Computed values

Formula  Symmetry  Functional  Proportion of states on the magnetic ions at the poorer edge of the DMFT band gap, defined as 0 if the gap is absent or set by a broad band [%]
CsCrN2  No. 227  PBEsol+DMFT at 600 K  0.00